CCSD(T) with measured sublimation enthalpies and rev-vdW-DF2's formation energy of the solid predicts that the reaction Ti(CH3)2Cp2(g) + 2 SiH4(g) → TiSi2(s) + 4 C2H2(g) + 4 CH4(g) has a Δ$_{r}$H(298 K) of 3.70 eV.
r2SCAN gives Mg replacing B neighboring H in an interstitial position in h-BN (at the measured lattice, charge +1, C1 but nearly Cs symmetry, atom: the defect's H, with 1 N and 1 Mg as neighbours) an angle at the hydrogen atom between its bonds to N and Mg of 75 degrees, a H···N distance to the nearest acceptor that the N–H bond points toward of 2.19 Å, a N···N distance to the nearest acceptor that the N–H bond points toward of 2.74 Å and a N-H···N angle to the nearest acceptor that the N-H bond points toward of 112 degrees.
HSE06 predicts that N replacing O neighboring Sc replacing Hf in baddeleyite-type HfO$_{2}$ (ground-state configuration in each charge state) (remark: the pair may not be bound; not checked against measurements) has a lowest diagonal component of the elastic dipole tensor in its principal axes, for charge state -2 and a Fermi level at the valence band edge (positive if it swells the crystal) of 0.9 eV, a middle eigenvalue of the elastic dipole tensor, charge state -2, E$_{F}$ at the valence band maximum (positive for lattice expansion) of 1.3 eV and a maximum principal elastic dipole, charge -2, E$_{F}$ − E$_{VBM}$ = 0 (positive for expansion) of 10.5 eV.
r2SCAN+rVV10 gives an orthorhombic (Pca2_1) Hf$_{0.5}$Zr$_{0.5}$O$_{2}$(001) ferroelectric capacitor with N-terminated TiN(111) electrodes at zero bias (8 cation planes thick, ordered alloy, rock-salt TiN strained to fit the film, abrupt single-domain model, polarization counted from cubic fluorite, with 1/2 O added for each outermost cation at its top interface, polarized away from the top interface, planes counted from the interface that the polarization points away from) (remark: not checked against measurements; an electrode reconstructed) an average cation Bader charge in cation layer 7 of 2.67 e and an average cation Bader charge in cation layer 8 of 2.60 e.
r2SCAN gives Zr replacing Sn in ordered inverse spinel Zn$_{2}$SnO$_{4}$ in P4$_{1}$22 (remark: this charge state isn't settled) a nearest-neighbor Zr-O distance (charge state +1) of 1.99 Å and a magnitude of the Zr displacement from its lattice site for defect charge +1 of 0.17 Å.
r2SCAN+rVV10//rev-vdW-DF2 gives the reaction Ru(dmpd)2* → Ru(dmpd)* + dmpd* on Ru(0001) (dmpd: 2,4-dimethylpentadienyl) (remark: this method puts whole depositions too far uphill) a ΔE$_{r}$ (each adsorbed species calculated separately) of -3.33 eV.
r2SCAN+rVV10//rev-vdW-DF2 predicts that the reaction W(C6H6)2(g) + 6 H2O(g) → W(s) + C6H6(g) + 6 CO(g) + 9 H2(g) (remark: this method missed its lab check, putting depositions too far uphill) has a reaction energy without zero-point or thermal corrections of 8.58 eV, a ΔG at 200 °C with each gas at 1 bar of 0.84 eV, a ΔG at 300 °C with each gas at 1 bar of -0.37 eV and a ΔG at 400 °C with each gas at 1 bar of -1.60 eV.
ωB97X-D3(BJ) predicts that the gas-phase protolysis Pt(CH3)(NH2)2Cp + NH3 → Pt(NH2)3Cp + CH4 (remark: a ground state's spin is unsure) has a change in entropy from reactants to products at 298 K and 1 bar of -18.3 J/(mol K) and a ZPE correction to ΔH$_{rxn}$ of 0.1 kJ/mol.
HSE06 ΔSCF on r2SCAN geometries predicts that a Zn atom (with a share of the trapped electrons; neighbours O at 1.95, 2.04 and 2.34 Å; nearest metal Ga at 2.41 Å; 2.73 Å from the defect) at interstitial H (charge -1; as a hydroxyl; nearest metals Zn at 2.2 Å, Ga at 2.5 Å, Zn at 2.5 Å, Zn at 2.7 Å and Ga at 3.0 Å) in non-crystalline Ga-Zn oxide of metal composition Ga:Zn = 1:1 (remark: not checked against measurements; a learned potential made the glass; metals trap two of the electrons; without the cell's charged background, about 0.2 eV higher per unit of positive charge) has a Zn 2p binding energy relative to the average for zinc in the defect-free film of -0.35 eV.
r2SCAN predicts that GaSb (F-43m) with P on 3.12% of the Sb sites (5.5×10²⁰ cm⁻³) (periodic array of neutral dopants, at the undoped r2SCAN+rVV10 lattice, no spin-orbit coupling) (remark: the same calculation in HSE06 missed its lab check; other states lie between the host-like edges) has a computed energy gap change due to doping, between the band edges of host character of -0.054 eV.
PBEsol on HSE06 geometries predicts that Rh replacing Hf in ordered Hf$_{0.5}$Zr$_{0.5}$O$_{2}$ in Pc (polar orthorhombic phase, Hf and Zr in alternate (001) planes, charge -2, spin 1/2, about C1 symmetry, nucleus: O with 1 Hf at 2.03 Å and 2 Zr at 2.03 to 2.12 Å, 2.83 Å from the atom with the most spin) has an a$_{iso}$(¹⁷O) of -11.5 MHz, an A$_{dip}$(¹⁷O) (A∥ = A$_{iso}$ + 2A_dip) of -1.71 MHz, a ¹⁷O quadrupole coupling constant of 0.85 MHz and a spin-up minus spin-down electron count in the atom's Voronoi cell of 0.016 electrons.
harmonic transition-state theory on r2SCAN+rVV10//rev-vdW-DF2 gives the elementary step AlH(CH$_{3}$)$_{2}$Cl(ads) + Cu(ads) → Al(CH$_{3}$)$_{2}$Cl(ads) + CuH(ads) on η2-CuAl(001) (Al/Cu termination, axes b < c < a) (remark: the same calculation in rev-vdW-DF2 missed its lab check on barriers; the saddle is only one stage's, and another may be higher; DFT didn't follow the whole path) a lg(k$_{f}$/s⁻¹) at 200 °C, site-normalised, unit coverages of 10.3, a lg(k$_{f}$/s⁻¹) at 300 °C, site-normalised, unit coverages of 10.7, a lg(k$_{f}$/s⁻¹) at 400 °C, site-normalised, unit coverages of 10.9 and a log10 of the reverse rate constant in s⁻¹ at 300 °C, per site at unit coverages of 4.8.
PBEsol on HSE06 geometries gives Mn replacing Si in 3C-SiC in F$\bar{4}$3m (3C polytype, charge -1, spin 2, about Cs symmetry, nucleus: Si with 4 C at 1.82 to 1.89 Å, 3.11 Å from the atom with the most spin, mean of 2 alike) (remark: the isotropic part lacks core polarization) a ²⁹Si Fermi contact term of -6.29 MHz and an axial component b of the ²⁹Si hyperfine tensor (A∥ = a + 2b) of -0.43 MHz.
r2SCAN predicts that an O atom (bonded to 2 In and 2 Zn; 3.52 Å from the defect) at an O vacancy holding two H (charge 0; as two H on metals; the missing O was bonded to 3 In and 1 Zn; nearest metals Zn at 1.9 Å, In at 2.1 Å, In at 2.2 Å, In at 2.8 Å and In at 3.0 Å) in non-crystalline In-Zn oxide of metal composition In:Zn = 1:1 (remark: not checked against measurements; a learned potential made the glass; with the core hole its sign may differ) has an initial-state ΔBE(O 1s) vs. the O mean in the defect-free film of -0.15 eV and a ΔE$_{B}$(O 1s, initial state) with respect to the same site in the defect-free cell of 0.14 eV.
HSE06 ΔSCF on r2SCAN+rVV10 geometries gives a C atom (in C2H3O2; bonded to 2 O and C) of the adsorbed product of the step OH* + AcOH → OAc* + H2O on hydroxylated (0001) surface of wurtzite ZnO with 5.6 bridging OH groups per nm² (θ = 0.92 nm⁻²) (remark: the slab has an unscreened polarization field; the slab's own field lowers the top's lines by roughly 0.2 eV against the substrate's; the product may have lower forms; less sure, as electrons probably drifted into a level that the hole pulls down) a BE(C 1s) relative to E$_{vac}$ of the surface prior to adsorption (single-line experimental calibration) of 292.12 eV.
r2SCAN on HSE06 geometries predicts that F replacing O neighboring N replacing O in zircon-type ZrSiO$_{4}$ (charge -1, spin 1/2, about Cs symmetry, nucleus: O with 1 Si at 1.63 Å and 2 Zr at 2.18 to 2.32 Å, 2.32 Å from the atom with the most spin) (remark: this charge is never the stable one; in a test radical the isotropic part was over 25% off the all-electron value) has an a$_{iso}$(¹⁷O) of 0.42 MHz and an A$_{dip}$(¹⁷O) (A∥ = A$_{iso}$ + 2A_dip) of -0.56 MHz.